GaAl2As3 (P3m1, #156), +1.5% biaxial strain in the (0001) plane, other dimensions held | HSE06@PBE | theoretical band gap 1.57 eV
RuAs4 (P21/c) | r2SCAN (remark: doubtful: the gap is so narrow that the bands may be inverted) | directionally averaged hole effective mass (harmonic mean) 0.467 m_0